Compound	Symmetry	Case	Theory	Remark	Lowest optical-branch frequency at the BZ center (negative for an imaginary mode) [cm-1]
WCr4Al	F-43m	-	PBEsol	-	180.3
MnRhNiAl	Pmmm	-	PBEsol	-	162.0
BaRuSbO₆	P312	-	SevenNet-0 (machine-learned potential)	-	84.68
YRu₂GeC	Cmcm	-	PET-OMat-S (machine-learned potential)	-	103.4
NbRhNi2	P4/mmm	-	PET-OMat-S (machine-learned potential)	-	146.3
Ag3NbS2Se2	Cmm2	-	PBEsol	-	46.04
In₃Al₄P₄Sb₃	R3m	-	MACE-MPA-0 (machine-learned potential)	-	18.14
Ba₂CuAsBi	Cmc2₁	-	MACE-MPA-0 (machine-learned potential)	-	37.21
C₃₆H₃₀N₄	P1̄	-	PET-MAD-S 1.6+D3(BJ) (machine-learned potential)	doubtful: the cell isn't fully relaxed	43.08
La₂YO₂	I4/mmm	-	MACE-MPA-0 (machine-learned potential)	-	40.29
Hf2GaN	P63/mmc	-	HSE06	-	58.68
YIrIn	C2/m	-	PET-OMat-S (machine-learned potential)	doubtful: it relaxed to a cell whose proportions differ from the given one's by over 8%	79.35
Sc₆TeSe₄	C2/m	-	MACE-MPA-0 (machine-learned potential)	-	48.63
C₂₀H₁₈	C2	at 4.5 GPa	PET-MAD-S 1.6+D3(BJ) (machine-learned potential)	-	69.99
AgCu₄NiBi₂	Pm	-	PET-OMat-S (machine-learned potential)	-	50.93
C₄H₂N₂O₄	P2₁/c	at 6 GPa	r2SCAN+D3(BJ)	-	108.0
TiV₅W₂	I4/mmm	-	MACE-MPA-0 (machine-learned potential)	-	122.7
HfWB₂	Amm2	-	PET-OMat-S (machine-learned potential)	-	153.9
Fe₅Co₄Ni	P4/m	-	MACE-MPA-0 (machine-learned potential)	-	123.8
HfAuCu₄	F4̄3m	-	PET-MAD-S 1.6 (machine-learned potential)	-	107.6
ZrSnPt2S8	C2/m	-	PET-OMat-S (machine-learned potential)	-	-99.18
Pt₂ZnSi₂	C2/m	-	HSE06	-	63.81
In5Zn	Pmma	-	MACE-MPA-0 (machine-learned potential)	-	13.44
CoPt₆Ni₅	Immm	-	PET-OMat-S (machine-learned potential)	-	82.69
CdHfN₂	P3m1	-	vdW-DF-C09	-	61.81
CdYPd₅AsP	P4mm	-	MACE-MPA-0 (machine-learned potential)	-	59.01
Ag₃BrI₂	Imm2	-	PET-OMat-S (machine-learned potential)	-	22.98
ScPdGa	P6̄2m	-	PET-OMat-S (machine-learned potential)	-	96.43
Fe9Al2Si	P-3m1	-	MACE-MPA-0 (machine-learned potential)	-	115.7
Co₂NiAl₄	R3̄m	-	MACE-MPA-0 (machine-learned potential)	-	132.7
Ag₅Ge	Amm2	-	PET-MAD-S 1.6 (machine-learned potential)	-	46.94
Mn₇Ru	I4/mmm	-	MACE-MPA-0 (machine-learned potential)	not the ground state	90.19